DFT results

* Sc$_{2}$AgNaSe$_{4}$ (#166): HSE06 calculated band gap 2.04 eV